First-principles data

gaseous AlMe(tBu), name: (tert-butyl)(methyl)aluminium
functional: binary-encounter-Bethe (BEB) theory on Hartree-Fock orbitals with an ωB97M-V threshold
remark: this method missed its lab check
peak electron-impact total ionization cross section (TICS): 17.5 Å²

gaseous AlMe2(AsH3), name: (arsine)dimethylaluminium
functional: binary-encounter-Bethe (BEB) theory on Hartree-Fock orbitals with an ωB97M-V threshold
remark: this method missed its lab check
peak electron-impact total ionization cross section (TICS): 15.2 Å²